Compound & Symmetry & Functional & Remark & Result \\
\hline
BaSiSe3 & C2/m & GLLB-SC & doubtful & hole mass (harmonic mean over directions) 1.201 m_e \\
ordered BeGeP$_{1.5}$Sb$_{0.5}$ & C2 & optB88-vdW & - & hole mass (harmonic mean over directions) 0.204 m_e \\
RbIrS$_2$ & R$\bar{3}$m & DFT-r2SCAN & - & hole mass (harmonic mean over directions) 0.859 m_e \\
Si3Ge2Sn & Imm2 & DFT-r2SCAN & - & hole mass (harmonic mean over directions) 0.142 m_e \\
ordered AgAl$_{0.5}$Ga$_{0.5}$S$_{0.5}$Se$_{1.5}$ & P1 & r2SCAN-L & - & hole mass (harmonic mean over directions) 0.488 m_e \\
ordered Cs$_{0.5}$K$_{1.5}$S & P$\bar{4}$m2 & DFT-r2SCAN & - & hole mass (harmonic mean over directions) 2.294 m_e \\
CdIn$_2$SnO$_6$ & R$\bar{3}$ & TM & doubtful & hole mass (harmonic mean over directions) 1.712 m_e \\
Cs$_2$NaAlBr$_6$ & Fm$\bar{3}$m & DFT-PBEsol & doubtful & hole mass (harmonic mean over directions) 1.170 m_e \\
KAlS$_2$ & C2 & DFT-PBEsol & doubtful & hole mass (harmonic mean over directions) 2.401 m_e \\
CaSnSeO$_6$ & P312 & DFT-r2SCAN & - & hole mass (harmonic mean over directions) 3.959 m_e \\
MgHg$_2$BeZn$_2$S$_6$ & Cm & r2SCAN+rVV10 & - & hole mass (harmonic mean over directions) 0.499 m_e \\
BaCdPH & P6$_3$mc & TASK & - & hole mass (harmonic mean over directions) 0.363 m_e \\
Li4CuNI2 & Immm & AK13 & doubtful & hole mass (harmonic mean over directions) 1.504 m_e \\
Cs$_2$SeF$_2$Br$_2$Cl$_2$ & Fmmm & DFT (LDA) & - & hole mass (harmonic mean over directions) 2.211 m_e \\
BaNiF$_6$ & R$\bar{3}$ & DFT-PBEsol & doubtful & hole mass (harmonic mean over directions) 4.308 m_e; Poisson's ratio (Hill average) 0.322; longitudinal speed of sound in a polycrystal 3.175 km/s; transverse speed of sound in a polycrystal 1.628 km/s; elastic Debye temperature 227.1 K \\
KInP2S6 & Imm2 & DFT-r2SCAN & doubtful & hole mass (harmonic mean over directions) 0.945 m_e \\
ScYN$_2$ & Pmmm & DFT-r2SCAN & - & hole mass (harmonic mean over directions) 0.367 m_e; shear modulus (Hill average) 140.8 GPa; Young's modulus (Hill average) 337.7 GPa; Poisson's ratio (Hill average) 0.200; longitudinal speed of sound in a polycrystal 8.547 km/s \\
FrCdICl$_2$ & P4/mmm & LDA+SOC & - & hole mass (harmonic mean over directions) 0.444 m_e; shear modulus (Hill average) 15.44 GPa; Young's modulus (Hill average) 40.56 GPa; highest zone-centre vibration of the computed cell 202.5 cm⁻¹; Poisson's ratio (Hill average) 0.313; longitudinal speed of sound in a polycrystal 3.163 km/s \\
ordered Ga$_{0.6}$Al$_{0.4}$P$_{0.8}$As$_{0.2}$ & R3m & DFT-r2SCAN & - & hole mass (harmonic mean over directions) 0.292 m_e \\
BeCd$_4$S$_2$Te$_3$ & R3m & DFT-r2SCAN & - & hole mass (harmonic mean over directions) 0.295 m_e \\
KBiW$_2$O$_8$ & I$\bar{4}$ & DFT-PBEsol & doubtful: two programs disagree under PBEsol & hole mass (harmonic mean over directions) 2.188 m_e \\
Rb$_3$AsSe$_4$ & I$\bar{4}$3m & BEEF-vdW & - & hole mass (harmonic mean over directions) 1.704 m_e; elastic constant C11 26.20 GPa; elastic constant C12 4.93 GPa; elastic constant C44 -2.29 GPa \\
CsCdAs & P4/nmm & MGGAC & - & hole mass (harmonic mean over directions) 0.516 m_e \\
Br$_6$K$_2$LuRb & R3 & DFT-r2SCAN & doubtful & hole mass (harmonic mean over directions) 7.745 m_e \\